Gd2Co2Si5Ge (Amm2) / DFT-PBEsol / lowest optical phonon at the zone centre (negative if imaginary): 93.77 cm⁻¹
PdIn (Pnma) / DFT-r2SCAN / lowest optical phonon at the zone centre (negative if imaginary): 65.01 cm⁻¹
gamma-titanium aluminide / DFT-HSE06 / lowest optical phonon at the zone centre (negative if imaginary): 277.3 cm⁻¹
PbSnSe2 (P4/mmm), +1.6% biaxial strain in the (001) plane / BEEF-vdW / lowest optical phonon at the zone centre (negative if imaginary): -74.77 cm⁻¹
Hf2InGa (P4/mmm) / PET-OMat-S (machine-learned potential) / lowest optical phonon at the zone centre (negative if imaginary): 76.51 cm⁻¹
Rh2ZnSi2 (P4/mbm) / SevenNet-0 (machine-learned potential) / lowest optical phonon at the zone centre (negative if imaginary): 13.65 cm⁻¹
Zn2Ga2O5 (R3m), +1.5% biaxial strain in the (10-10) plane / DFT-r2SCAN / lowest optical phonon at the zone centre (negative if imaginary): 64.35 cm⁻¹
rhombohedral La2MnNiO6 (R-3) / PET-OMat-S (machine-learned potential) / lowest optical phonon at the zone centre (negative if imaginary): 60.24 cm⁻¹